Computed values

[r2SCAN] ordered W₀.₅Mo₀.₅O₃, 2D slab, +1.6% biaxial strain in its plane: calculated minimum direct energy gap = 2.851 eV
[HISS] orthorhombic C₃H₅Br₅NNb (Pna2₁, no. 33), on the lattice of C3H5Cl5NNb: calculated minimum direct energy gap = 2.996 eV
[HSE06] hexagonal WSi₂ (P6₂22, no. 180), +1.6% uniaxial strain along [1-100], other dimensions held: calculated minimum direct energy gap = 1.087 eV
[HSE06] RhSb2 (P21/c) (remark: doubtful: the gap is so narrow that the bands may be crossed or inverted): calculated minimum direct energy gap = 0.325 eV